Computed values

scandium palladium telluride (ScPd₆Te) (P4/mmm) by r2SCAN-L → volume per atom 16.5 Å³/atom
K₂MnCl₄Br₂ (I4/mmm), [001] axis strained uniaxially by +2.4% by MACE-MPA-0 (machine-learned potential) → strain energy 0.644 meV per atom, tension-positive uniaxial stress 0.310 GPa
PtV₂S₂Se₄ (C2/m) by rVV10 → volume per atom 20.0 Å³/atom
Ti2NbSiGe5 (C2) by hybrid DFT (HSE06) → density of states within about 0.2 eV of the Fermi energy 0.257 states/eV per atom
zinc chromium sulfide (Zn₂CrS₄) (I-42m) by hybrid DFT (HSE06) → largest local spin magnetic moment μ_spin 2.226 Bohr magnetons
SrCF (C2/m), -1.5% biaxial strain in the (001) plane by DFT (r2SCAN) → electron band mass 0.87 m₀
CoCu (P-3m1), at 15 GPa by DFT (LDA) → density of states within about 0.2 eV of the Fermi energy 0.768 states/eV per atom, spin polarization ratio near the Fermi energy -43.30 %, largest local spin magnetic moment μ_spin 1.531 Bohr magnetons, spin-orbit-induced magnetic anisotropy energy (positive for an easy axis) 0.017 meV per atom, uniaxial magnetocrystalline anisotropy constant Ku (positive for easy axis) 0.279 MJ/m³, orbital contribution to the magnetic moment of the most magnetic element 0.067 Bohr magnetons
MnFe3Te4 (P-42m) by hybrid DFT (HSE06) (remark: doubtful) → calculated VBM–CBM gap 1.30 eV